First-principles data

| formula | symmetry | system | functional | remark | cell volume per atom [A^3/atom] |
|---|---|---|---|---|---|
| RbCuTiN<sub>2</sub> | P-4m2, no. 115 | +1.5% axial strain in the [001] direction | PET-OMAD-S (machine-learned potential) | - | 16.5 |
| Au2Ga2Se3Te | P3m1 | - | PBE+D3(BJ) | doubtful | 26.8 |